Calculated properties

Task: estimate the r²SCAN result for SrGaS3 (P-1).
Answer: energy separation between the two highest valence bands 0.45 eV

Q: What does r²SCAN+rVV10 give for K6AgBr5 (C2/m)?
A: The energy separation between the two highest valence bands is 2.18 eV.

Q: What does r²SCAN give for Mg30CdZnO32 (P4/mmm)?
A: The energy separation between the two highest valence bands is 0.42 eV.

Task: estimate the r²SCAN result for SrAl4O7 (Pmn2_1).
Answer: energy separation between the two highest valence bands 0.00 eV

Task: estimate the r²SCAN result for Er(OH)3 (P6_3/m).
Answer: energy separation between the two highest valence bands 0.68 eV

Q: What does r²SCAN give for LiAgRhF5 (C2/c)?
A: The energy separation between the two highest valence bands is 0.02 eV.

Task: estimate the r²SCAN result for olivine-type Cd2GeO4 (Pnma).
Answer: energy separation between the two highest valence bands 0.00 eV

Q: What does r²SCAN give for Cs3Sn2(SO4)2Cl3 (C2/m)?
A: The energy separation between the two highest valence bands is 0.79 eV.